1. HfB2 (hafnium diboride) [#191], rhodium impurity atoms dissolved, chemical potentials bounded by the elemental phases or spontaneous vacancy formation, competing compounds not considered: r2SCAN meta-GGA (remark: not checked against measurements; may not be converged with the cell's size; this route is in doubt) activation energy for interstitial diffusion at equilibrium under Hf-rich conditions, referenced to the most stable site 8.44 eV, activation energy for interstitial diffusion at equilibrium under B-rich conditions, referenced to the most stable site 9.53 eV
2. VN (vanadium(III) nitride) [#187], osmium impurity atoms dissolved, chemical potentials bounded by the elemental phases or spontaneous vacancy formation, competing compounds not considered: RPBE on r2SCAN geometries (remark: not checked against measurements) activation energy for interstitial diffusion at equilibrium under V-rich conditions, referenced to the most stable site 10.05 eV, activation energy for interstitial diffusion at equilibrium under N-rich conditions, referenced to the most stable site 12.00 eV
3. IrSi (iridium monosilicide) [#62], manganese impurity atoms dissolved, chemical potentials bounded by the elemental phases or spontaneous vacancy formation, competing compounds not considered: PBEsol on r2SCAN geometries (remark: not checked against measurements) activation energy for interstitial diffusion at equilibrium under Ir-rich conditions, referenced to the most stable site 2.81 eV, activation energy for interstitial diffusion at equilibrium under Si-rich conditions, referenced to the most stable site 4.27 eV
4. Ni2Si (dinickel silicide) [#62], antimony impurity atoms dissolved, chemical potentials bounded by the elemental phases or spontaneous vacancy formation, competing compounds not considered: r2SCAN meta-GGA (remark: not checked against measurements; this route is in doubt) activation energy for interstitial diffusion at equilibrium under Ni-rich conditions, referenced to the most stable site 7.10 eV, activation energy for interstitial diffusion at equilibrium under Si-rich conditions, referenced to the most stable site 5.52 eV
5. ZrSi2 (zirconium disilicide) [#63], tin impurity atoms dissolved, chemical potentials bounded by the elemental phases or spontaneous vacancy formation, competing compounds not considered: RPBE on r2SCAN geometries (remark: not checked against measurements) activation energy for interstitial diffusion at equilibrium under Zr-rich conditions, referenced to the most stable site 5.80 eV, activation energy for interstitial diffusion at equilibrium under Si-rich conditions, referenced to the most stable site 4.97 eV
6. WSi2 (tungsten silicide) [#139], iron impurity atoms dissolved, chemical potentials bounded by the elemental phases or spontaneous vacancy formation, competing compounds not considered: RPBE on r2SCAN geometries (remark: not checked against measurements; may not be converged with the cell's size; this route is in doubt) activation energy for interstitial diffusion at equilibrium under W-rich conditions, referenced to the most stable site 5.13 eV, activation energy for interstitial diffusion at equilibrium under Si-rich conditions, referenced to the most stable site 6.04 eV
7. WC (tungsten monocarbide) [#187], beryllium impurity atoms dissolved, chemical potentials bounded by the elemental phases or spontaneous vacancy formation, competing compounds not considered: RPBE on r2SCAN geometries (remark: not checked against measurements) activation energy for interstitial diffusion at equilibrium under W-rich conditions, referenced to the most stable site 5.05 eV, activation energy for interstitial diffusion at equilibrium under C-rich conditions, referenced to the most stable site 5.05 eV
8. Ni3Si (trinickel silicide) [#221], sodium impurity atoms dissolved, chemical potentials bounded by the elemental phases or spontaneous vacancy formation, competing compounds not considered: PBEsol on r2SCAN geometries (remark: not checked against measurements) activation energy for interstitial diffusion at equilibrium under Ni-rich conditions, referenced to the most stable site 5.58 eV, activation energy for interstitial diffusion at equilibrium under Si-rich conditions, referenced to the most stable site 5.42 eV
9. Nb2N (niobium subnitride) [#162], sodium impurity atoms dissolved, chemical potentials bounded by the elemental phases or spontaneous vacancy formation, competing compounds not considered: r2SCAN meta-GGA (remark: not checked against measurements) activation energy for interstitial diffusion at equilibrium under Nb-rich conditions, referenced to the most stable site 5.65 eV, activation energy for interstitial diffusion at equilibrium under N-rich conditions, referenced to the most stable site 7.23 eV
10. TaN (tantalum(III) nitride) [#187], antimony impurity atoms dissolved, chemical potentials bounded by the elemental phases or spontaneous vacancy formation, competing compounds not considered: PBEsol on r2SCAN geometries (remark: not checked against measurements) activation energy for interstitial diffusion at equilibrium under Ta-rich conditions, referenced to the most stable site 13.47 eV, activation energy for interstitial diffusion at equilibrium under N-rich conditions, referenced to the most stable site 16.14 eV
11. Pd2Si (dipalladium silicide) [#189], molybdenum impurity atoms dissolved, chemical potentials bounded by the elemental phases or spontaneous vacancy formation, competing compounds not considered: r2SCAN meta-GGA (remark: not checked against measurements; a lower, disordered structure isn't counted; this route is in doubt) activation energy for interstitial diffusion at equilibrium under Pd-rich conditions, referenced to the most stable site 2.82 eV, activation energy for interstitial diffusion at equilibrium under Si-rich conditions, referenced to the most stable site 3.53 eV
12. MoC (molybdenum monocarbide) [#187], nickel impurity atoms dissolved, chemical potentials bounded by the elemental phases or spontaneous vacancy formation, competing compounds not considered: PBEsol on r2SCAN geometries (remark: not checked against measurements) activation energy for interstitial diffusion at equilibrium under Mo-rich conditions, referenced to the most stable site 4.38 eV, activation energy for interstitial diffusion at equilibrium under C-rich conditions, referenced to the most stable site 4.83 eV
13. ZrN [Fm-3m], dissolved Rh, rich limits set by the pure elements or spontaneous vacancies, ignoring other compounds: optB86b-vdW on r2SCAN geometries (remark: not checked against measurements) activation energy for interstitial diffusion at equilibrium under Zr-rich conditions, referenced to the most stable site 5.99 eV, activation energy for interstitial diffusion at equilibrium under N-rich conditions, referenced to the most stable site 6.95 eV
14. Ta (elemental tantalum) [#229], lithium impurity atoms dissolved: optB86b-vdW on r2SCAN geometries (remark: the same calculation in r2SCAN missed its lab check; this route is in doubt) equilibrium activation energy for diffusion by the interstitial mechanism, relative to its most stable site 2.47 eV
15. NbSi2 (niobium disilicide) [#180], gold impurity atoms dissolved, chemical potentials bounded by the elemental phases or spontaneous vacancy formation, competing compounds not considered: optB86b-vdW on r2SCAN geometries (remark: not checked against measurements) activation energy for interstitial diffusion at equilibrium under Nb-rich conditions, referenced to the most stable site 4.21 eV, activation energy for interstitial diffusion at equilibrium under Si-rich conditions, referenced to the most stable site 3.41 eV
16. TiC (titanium(IV) carbide) [#225], cadmium impurity atoms dissolved, chemical potentials bounded by the elemental phases or spontaneous vacancy formation, competing compounds not considered: optB86b-vdW on r2SCAN geometries (remark: not checked against measurements) activation energy for interstitial diffusion at equilibrium under Ti-rich conditions, referenced to the most stable site 8.07 eV, activation energy for interstitial diffusion at equilibrium under C-rich conditions, referenced to the most stable site 7.20 eV
17. Nb (columbium) [#229], silver impurity atoms dissolved: optB86b-vdW on r2SCAN geometries (remark: the same calculation in r2SCAN missed its lab check) equilibrium activation energy for diffusion by the interstitial mechanism, relative to its most stable site 4.06 eV
18. MoSi2 [I4/mmm], dissolved Fe, rich limits set by the pure elements or spontaneous vacancies, ignoring other compounds: RPBE on r2SCAN geometries (remark: not checked against measurements; may not be converged with the cell's size; this route is in doubt) activation energy for interstitial diffusion at equilibrium under Mo-rich conditions, referenced to the most stable site 4.62 eV, activation energy for interstitial diffusion at equilibrium under Si-rich conditions, referenced to the most stable site 5.82 eV
19. Hf (hafnium metal) [#194], beryllium impurity atoms dissolved: RPBE on r2SCAN geometries (remark: the same calculation in r2SCAN missed its lab check) equilibrium activation energy for diffusion by the interstitial mechanism, relative to its most stable site 1.68 eV
20. NiSi2 (nickel disilicide) [#225], germanium impurity atoms dissolved, chemical potentials bounded by the elemental phases or spontaneous vacancy formation, competing compounds not considered: optB86b-vdW on r2SCAN geometries (remark: not checked against measurements) activation energy for interstitial diffusion at equilibrium under Ni-rich conditions, referenced to the most stable site 5.08 eV, activation energy for interstitial diffusion at equilibrium under Si-rich conditions, referenced to the most stable site 4.59 eV
21. ZrC (zirconium(IV) carbide) [#225], molybdenum impurity atoms dissolved, chemical potentials bounded by the elemental phases or spontaneous vacancy formation, competing compounds not considered: optB86b-vdW on r2SCAN geometries (remark: not checked against measurements) activation energy for interstitial diffusion at equilibrium under Zr-rich conditions, referenced to the most stable site 8.16 eV, activation energy for interstitial diffusion at equilibrium under C-rich conditions, referenced to the most stable site 9.34 eV
22. CoSi2 (cobalt disilicide) [#225], vanadium impurity atoms dissolved, chemical potentials bounded by the elemental phases or spontaneous vacancy formation, competing compounds not considered: PBEsol on r2SCAN geometries (remark: not checked against measurements) activation energy for interstitial diffusion at equilibrium under Co-rich conditions, referenced to the most stable site 3.28 eV, activation energy for interstitial diffusion at equilibrium under Si-rich conditions, referenced to the most stable site 3.28 eV
23. Ta4N5 [I4/m], dissolved Ge, rich limits set by the pure elements or spontaneous vacancies, ignoring other compounds: r2SCAN meta-GGA (remark: not checked against measurements; this route is in doubt) activation energy for interstitial diffusion at equilibrium under Ta-rich conditions, referenced to the most stable site 5.24 eV, activation energy for interstitial diffusion at equilibrium under N-rich conditions, referenced to the most stable site 5.95 eV
24. WN [Pm-3m], dissolved La, rich limits set by the pure elements or spontaneous vacancies, ignoring other compounds: optB86b-vdW on r2SCAN geometries (remark: not checked against measurements; a lower resting form isn't counted; this route is in doubt) activation energy for interstitial diffusion at equilibrium under W-rich conditions, referenced to the most stable site 5.57 eV, activation energy for interstitial diffusion at equilibrium under N-rich conditions, referenced to the most stable site 5.95 eV